adsorbed CO$_2$ on Rh(100) by detailed balance with unit sticking on rev-vdW-DF2 (remark: this method missed its lab check on binding energies) -> log10 k$_{des}$ (s⁻¹) at 200 °C 11.8, log10 k$_{des}$ (s⁻¹) at 300 °C 12.6, log10 k$_{des}$ (s⁻¹) at 400 °C 13.1
near-interface Si dangling bond (three N neighbours) with an extra S, SiO$_2$ on Si$_3$N$_4$, 6.8 Å deep in a-Si$_3$N$_4$, measured from interface 1 by HISS (remark: one site in one model; shallow levels aren't counted; a lower structure may be missing; the passivant also bonds to other atoms; the passivant doesn't stay bonded at the defect; the defect moves or rebonds away from this site; its rebonding leaves an atom further out short of a bond) -> lowest-formation-energy charge state with the Fermi level at the valence band edge of amorphous Si$_3$N$_4$ 3 e, equilibrium charge state at E$_F$ = E$_C$ in a-Si$_3$N$_4$ -3 e
gaseous WFCl5, name: pentachlorofluorotungsten by G0W0@ωB97X-D3(BJ)//ωB97X-D3(BJ) (remark: not checked against measurements) -> negative of the energy of occupied level 1 relative to vacuum, counted from the highest, degenerate levels grouped 11.3 eV, negative of the energy of occupied level 2 relative to vacuum, counted from the highest, degenerate levels grouped 11.6 eV, negative of the energy of occupied level 3 relative to vacuum, counted from the highest, degenerate levels grouped 12.0 eV, negative of the energy of occupied level 4 relative to vacuum, counted from the highest, degenerate levels grouped 12.4 eV, negative of the energy of occupied level 5 relative to vacuum, counted from the highest, degenerate levels grouped 13.0 eV, negative of the energy of occupied level 6 relative to vacuum, counted from the highest, degenerate levels grouped 14.0 eV
V_O near the a-La$_2$O$_3$/a-SiO$_2$ interface, a-SiO$_2$ side, 6.0 Å from interface 1, site with 2 Si nearest neighbors by r2SCAN (remark: one site in one model; a metastable level in HSE06; the same calculation in HSE06 missed its lab check) -> -1/-2 CTL referenced to the VBM of amorphous La$_2$O$_3$ 3.63 eV
α-Al2O3 in R-3c, C on O's site next to Y on Al's site, charge 0, spin 1, about C1 symmetry, nucleus: C with 3 Al at 1.93 to 2.10 Å and 1 Y at 2.35 Å, part of the defect and with the most spin by DD-PBE0 on HSE06 geometries -> A$_{iso}$(¹³C) 29.9 MHz, ¹³C anisotropic hyperfine parameter b (A∥ = a + 2b) -35.2 MHz, net spin within the atom's Voronoi cell 1.494 electrons
splitting of CCCHO* into co-products HCO* and C2* on the (100) face of iridium by r²SCAN+rVV10//rev-vdW-DF2 (remark: not checked against measurements) -> reaction energy for separately adsorbed reactants and products 0.11 eV
bare NiSi(010), in the setting Pnma, whose b is the shortest axis, C atom (bonded to H, O and 2 C; one of 4 alike) of intact adsorbed Ti(OiPr)4, coverage 0.44 per nm² by r²SCAN ΔSCF on r²SCAN+rVV10 geometries (remark: not checked against measurements; the thin slab distorts; the surface is metastable, as it has a lower form; partly dissociated, with a bond stretched by over 18%) -> core-level C 1s binding-energy shift (relative to C bonded to H, O and 2 C in gaseous Ti(OiPr)4, after adding the adsorbate-free surface's work function) -0.33 eV, initial-state part of the C 1s shift (relative to C bonded to H, O and 2 C in gaseous Ti(OiPr)4, after adding the adsorbate-free surface's work function) 1.65 eV, final-state (screening) part of the C 1s shift (relative to C bonded to H, O and 2 C in gaseous Ti(OiPr)4, after adding the adsorbate-free surface's work function) -1.98 eV
clean Al(111) surface, band of the symmetric C-H stretch of CH3 bonded to N (2 modes per cell) at the reacting site before the step SiMe3* → SiMe2* + Me* (earlier: SiMe3(NMe2) dissociates at its bond to NMe2), cell area 1.1 nm² by rev-vdW-DF2 (remark: such values missed their lab check in r2SCAN+rVV10) -> ω$_{harm}$ (intensity-weighted mean) 2886 cm^-1
8-formula-unit perovskite SrZrO$_3$ cell containing 1 Bi and 1 Li in place of Sr atoms, minimum-energy configuration among those sampled, fully optimized, Pm symmetry, a ≤ b ≤ c in pseudocubic notation, monodomain, clamped-cell response at 0 K by LDA (remark: not checked against measurements; the cell is polar, so this may be a frozen ferroelectric's response) -> large-signal permittivity along c over ±1 MV/cm 38.5, polarization change ΔP from 0 to 1 MV/cm along the stiffer of the ±c directions 3.26 μC/cm2, charged energy density at 1 MV/cm along c, in the less polarisable sense 1.63 J/cm³, induced polarization P$_{ind}$ at E = 1 MV/cm (along c, softer polarity) 3.38 μC/cm2, stored energy density W at E = 1 MV/cm (E ∥ c, softer sense) 1.71 J/cm³
Ta(CH$_3$)$_3$Cl$_2$* → Ta(CH$_2$)(CH$_3$)$_2$Cl$_2$* + H* on Cl-precovered, Al-terminated Al$_3$Ta(110) (7.2 Cl/nm²), surface cell area 1.4 nm² by rev-vdW-DF2 (remark: this method missed its lab check on clean surfaces' barriers; the layer has a lower arrangement that the search missed; the surface itself rearranges; counts from the reactant's rearranged layer; may include a further rebuilding of the surface; a lower path may have been missed) -> E$_{TS}$ − E(gas-phase reactant) 0.91 eV
W(001)/orthorhombic Hf$_{0.5}$Zr$_{0.5}$O$_2$/W(001) stack, W atom (bonded to 1 H at 1.81 Å and 8 W at 2.64 to 3.33 Å; bonded to the added H; in the electrode's outer plane that the polarization points away from) at interstitial H (1.5 Å into the orthorhombic Hf0.5Zr0.5O2 from the electrode's outer plane that the polarization points away from) in a stack by r²SCAN ΔSCF (remark: atoms' shifts narrowly missed their lab check; one small model of the interface) -> W 4f7/2 core-electron binding energy (CEBE) from the Fermi level, with one-line calibration to experiment 30.69 eV, W 4f core-level shift (CLS) referenced to the mean binding energy within the electrode in the absence of the defect -0.27 eV
amorphous In-Ga-Zn oxide (In:Ga:Zn = 2:1:3), In atom (bonded to 5 O; 2.96 Å from the defect) at an O vacancy holding one H (charge +1; as H on metal; the missing O was bonded to 1 In, 1 Ga and 1 Zn; nearest metals Zn at 1.9 Å, In at 2.2 Å, In at 3.0 Å, Zn at 3.1 Å and Zn at 3.1 Å) by LAK on r²SCAN geometries (remark: such values missed their lab check, which had only other elements; a learned potential made the glass; includes a lasting rearrangement of the glass) -> indium-115 quadrupolar coupling C_Q 238 MHz
near-interfacial O_i defect in an a-ZrO$_2$/a-Al$_2$O$_3$ stack, 4.9 Å from interface 1 on the a-Al$_2$O$_3$ side, q = +2: 2 Al + 1 O neighbours, q = -2: 4 Al neighbours, E$_F$ = E$_{VBM}$(a-ZrO$_2$), O$_2$ molecule as reference by HSE06 (remark: one site in one model; not converged with the cell's size; not checked against measurements) -> formation energy, charge state +2 -0.25 eV
silicon carbide (SiC) in F$\bar{4}$3m, no. 216, interstitial Si at the Si core of the 90° Shockley partial, Burgers vector 1/6⟨112⟩, line along ⟨110⟩, glide plane (111), core structure: glide set, with the double-period reconstruction, one defect per 12.3 Å of line by dielectric-dependent r²SCAN hybrid on r²SCAN geometries (remark: the same calculation in r2SCAN missed its lab check in Si; the core shifts or is rebuilt, so it depends on the defects' spacing; an electronic state is unsure) -> dislocation binding energy with the Fermi level at the middle of the band gap, positive if attractive, defect charge +3 in the bulk and +2 at the dislocation core 3.45 eV
Ni(111) with 1.2 I per nm² on its terrace, etch step *Ni + *I → NiI(g) (the Ni is an adatom, and takes I from the terrace), 0.83 nm² cell by r²SCAN+rVV10 (remark: not checked against measurements; the open-shell product is less sure) -> maximum energy climb along the path through desorption, from any state to a later one 3.85 eV
P(CH3)3 adsorbed on Al/Cu-terminated θ-CuAl2(101) by optB88-vdW//rev-vdW-DF2 (remark: the same calculation in rev-vdW-DF2 missed its lab check on binding energies) -> harmonic Gibbs free energy of adsorption at 10 Pa and 200 °C 0.04 eV, harmonic Gibbs free energy of adsorption at 10 Pa and 300 °C 0.28 eV, harmonic Gibbs free energy of adsorption at 10 Pa and 400 °C 0.53 eV
Ta in Im-3m, interstitial O at the ⟨100⟩ edge dislocation, Burgers vector ⟨100⟩, line along ⟨011⟩, glide plane (011), one defect per 9.3 Å of line by PBEsol (remark: the same calculation in r2SCAN missed its lab check) -> binding energy to the dislocation (positive = attractive) 0.80 eV
gaseous S(OMe)2, name: dimethoxosulfur by binary-encounter-Bethe (BEB) theory on G0W0 levels//ωB97X-D3(BJ) (remark: not checked against measurements) -> total cross section for ionization by electron impact at 10 eV 0.200 Å², total cross section for ionization by electron impact at 12 eV 0.648 Å², total cross section for ionization by electron impact at 15 eV 1.74 Å², total cross section for ionization by electron impact at 20 eV 4.32 Å², total cross section for ionization by electron impact at 30 eV 8.42 Å², total cross section for ionization by electron impact at 50 eV 12.0 Å²
bare Cu2O(111), C atom (in C2H5Zn; bonded to 3 H and C, and to Cu of the surface) of reacted ZnEt2 (split into C2H5Zn (on Cu and O) and C2H5O (with O from the slab, with no bond to the surface)), coverage 0.81 per nm² by r²SCAN ΔSCF on r²SCAN+rVV10 geometries (remark: not checked against measurements; another termination may be more stable; the surface is metastable, as it has a lower form; includes a rearrangement of the slab; other products may be lower) -> C 1s CLS referenced to C bonded to 3 H and C in the free ZnEt2 molecule -0.12 eV, initial-state part of the C 1s shift (relative to C bonded to 3 H and C in gaseous ZnEt2) 2.16 eV, final-state contribution to the C 1s core-level binding-energy shift relative to C bonded to 3 H and C in gas-phase ZnEt2 -2.28 eV
zinc-blende gallium arsenide, Mg–Si defect pair (Mg$_\text{Ga}$–Si$_\text{As}$), charge 0, atom: Ga with 1 Si at 2.38 Å and 3 As at 2.45 to 2.51 Å, 2.4 Å from the defect by HSE06 ΔSCF on r²SCAN geometries (remark: such values missed their lab check, which had only other elements; one k-point can split like atoms by about 0.3 eV; less sure, as charge may have moved towards the hole) -> Ga 2p core-level shift (CLS) referenced to the ideal bulk crystal -0.24 eV
AlCl2F(ads) → AlClF(ads) + Cl(ads) on Al-terminated D023-ZrAl3(110) by harmonic transition-state theory on RPBE//rev-vdW-DF2 -> log10 of the rate constant of the forward reaction in s⁻¹ at 200 °C 11.1, log10 of the rate constant of the forward reaction in s⁻¹ at 300 °C 11.4, log10 of the rate constant of the forward reaction in s⁻¹ at 400 °C 11.7, log10 of the reverse reaction rate per site in s⁻¹ at unit coverages and 300 °C 10.9, log10 of the reaction probability per gas-surface collision at 300 °C 0.0
non-crystalline In-Zn oxide of metal composition In:Zn = 5:1, O atom (bonded to 4 In; 3.57 Å from the defect) at an O vacancy (charge 0; the missing O was bonded to 3 In and 1 Zn; nearest metals In at 2.1 Å, Zn at 2.1 Å, In at 2.1 Å, In at 2.4 Å and In at 3.8 Å) by LAK on r²SCAN geometries (remark: such values missed their lab check; a learned potential made the glass; it may ionize in a larger cell; the sign means little, as η is near 1) -> oxygen-17 quadrupolar coupling C_Q -1.03 MHz
amorphous In-Ga oxide (In:Ga = 1:5), O atom (bonded to 1 In and 2 Ga; to 2 In and 1 Ga without the defect; 3.59 Å from the defect) at interstitial H (charge -1; as a hydroxyl; nearest metals Ga at 2.5 Å, Ga at 2.6 Å, Ga at 2.8 Å, Ga at 3.0 Å and Ga at 3.2 Å) by r2SCAN (remark: such values missed their lab check; a learned potential made the glass; metals trap two of the electrons, and in HSE06 such forms are almost never as stable as charge +1; includes a lasting rearrangement of the glass) -> oxygen-17 quadrupolar coupling C_Q 5.83 MHz, electric field gradient asymmetry parameter 0.22
RuSi in Pm-3m, in uniaxial strain normal to (111), lateral lattice held by r2SCAN -> ΔV/V$_0$ at 1.2% tensile strain 1.2 %, ΔV/V$_0$ at 3% tensile strain 3.0 %, ΔV/V$_0$ at 6% tensile strain 6.0 %
a-In–Ga–Zn–O with cation ratio In:Ga:Zn = 1:4:1, Ga atom (bonded to 4 O; 3.33 Å from the defect) at an O vacancy holding one H (charge +1; as H on metal; the missing O was bonded to 1 In, 2 Ga and 1 Zn; nearest metals Ga at 1.8 Å, Zn at 2.1 Å, Ga at 2.3 Å, In at 2.4 Å and Ga at 3.5 Å) by HSE06 on r²SCAN geometries (remark: such values missed their lab check; a learned potential made the glass) -> ⁷¹Ga quadrupole coupling C_Q (eQV_zz/h) 14.8 MHz
β-Si3N4 in P63/m, P on Si's site next to interstitial O, net spin 1 μB at charge 0 and 0 μB at charge -1 by DD-r²SCAN (remark: it has rearranged away from the named sites; such barriers missed their lab check, and real ones can be far lower) -> Marcus barrier for hole capture in charge state -1 0.42 eV
CuAu-I ordered InGaAs2 in P-4m2, S on As's site next to a vacancy of Ga, an ordered alloy, in its lowest form at each charge by DD-r²SCAN (remark: not checked against measurements) -> relaxation volume of the defect with charge 0 -10.4 Å^3, slope of the defect formation energy versus biaxial strain in the (001) plane (tensile positive) for charge state 0 2 meV/%, min. dE_f/dε over orientations (uniaxial stress ∥ [100], tetragonal cell, tensile ε > 0, q = 0) -27 meV/%, max. dE_f/dε over orientations (uniaxial stress ∥ [100], tetragonal cell, tensile ε > 0, q = 0) 30 meV/%
aqueous-phase reaction of HF plus H$_3$O⁺ with the indium silicate model cluster In(OH)$_2$(H$_2$O)–OSi(OH)$_3$ that breaks the In–O bond, pathway with the new ligand coordinating to the metal first, 3 additional explicit waters, preformed etchant complex at 1 mol/L by r²SCAN-D4/SMD//B3LYP-D4 (remark: this method missed its lab check; the metal has fewer neighbors than in many solids, so may react far more easily than its film; the metal may hold too few waters; ωB97M-V's barriers on metals are below measured ones; forms with a further bridge, which can be much lower, were left out) -> Gibbs free energy of activation ΔG‡ at 25 °C for the greatest climb from the reactants or any previously reached minimum 41.4 kJ/mol, log10 of the per-bond transition state theory rate in s⁻¹ at 25 °C with 1 M preformed etchant complex 5.5
amorphous HfO2 on amorphous Al2O3, Al atom (bonded to 1 H at 1.77 Å and 4 O at 1.81 to 1.87 Å; bonded to the added H; 5.3 Å into the amorphous Al2O3 from the other interface) at interstitial H (charge -1; 4.7 Å into the amorphous Al2O3 from the interface) in a stack by HSE06 ΔSCF (remark: atoms' shifts narrowly missed their lab check; one small model of the interface; the frozen core made Al's shifts 12% off in test molecules) -> XPS binding-energy shift of Al 2p from the same atom's defect-free value -0.31 eV
supported Pd4 cluster on low-cristobalite SiO$_2$(101) covered with OSiMe3 at 2.4 groups/nm² and OH at 2.4 groups/nm², minimum-energy configuration found, non-reacted with the surface by r²SCAN+rVV10 (remark: this method missed its lab check; may include a change of the surface itself; an atom lies within the surface) -> per-atom atomization energy of the supported cluster, to free atoms and the bare surface 2.48 eV
Ru(0001) with 0.25 ML of O in hcp hollows, (2×2), band of the C-C stretch of CH bonded to two C and Ru (mixed with the bend of CH bonded to two C and Ru; the 2nd highest in wavenumber of 4 such; 2 modes per cell) at the reacting site after the step RuCp2 → Ru(C5H5)* + C5H5*, cell area 1.0 nm² by r²SCAN+rVV10 (remark: the product may have lower forms) -> average length of the bonds undergoing the stretching vibration 1.449 angstrom, bond-projected interatomic force constant in Cartesian coordinates 23.9 eV/Å², relative weight of the specified vibration in the band 61 %
antipolar o-Hf$_{0.5}$Zr$_{0.5}$O$_2$ (201) film (Pbca, freestanding, 8 cation layers thick), cations ordered in alternating Hf and Zr planes, 3 H$_2$O added to each face of the 75 Å² surface cell, Miller indices for a 10.0 × 5.2 × 5.1 Å cell by r²SCAN+rVV10 (remark: not checked against measurements; sensitive to the arrangement of H) -> (d_1,2 − d$_{bulk}$)/d$_{bulk}$ for cation planes numbered from the face with higher E$_{vac}$ -6.1 %, (d_2,3 − d$_{bulk}$)/d$_{bulk}$ for cation planes numbered from the face with higher E$_{vac}$ 3.4 %, (d_3,4 − d$_{bulk}$)/d$_{bulk}$ for cation planes numbered from the face with higher E$_{vac}$ -1.1 %, (d_4,5 − d$_{bulk}$)/d$_{bulk}$ for cation planes numbered from the face with higher E$_{vac}$ 0.8 %, (d_5,6 − d$_{bulk}$)/d$_{bulk}$ for cation planes numbered from the face with higher E$_{vac}$ -1.0 %, (d_6,7 − d$_{bulk}$)/d$_{bulk}$ for cation planes numbered from the face with higher E$_{vac}$ 3.3 %